DFT results

perovskite BaZrO3 with 1 N for O and 1 F for O in 8 formula units, lowest arrangement found, stress-free, space group Pmm2 / r2SCAN+rVV10 (remark: not checked against measurements; its symmetry isn't settled) / share of O in the valence band edge 0.53 / share of N in the valence band edge 0.39 / share of Zr in the conduction band edge 0.89 / share of Ba in the conduction band edge 0.07
anatase polymorph of TiO2 doped substitutionally with 1 Er (for Ti) and interstitially with 1 H per 16 formula units, unstressed, most stable arrangement identified, Pm space group / r2SCAN+rVV10 (remark: not checked against measurements; 4f levels left out) / share of O in the valence band edge 0.96 / share of Ti in the conduction band edge 0.97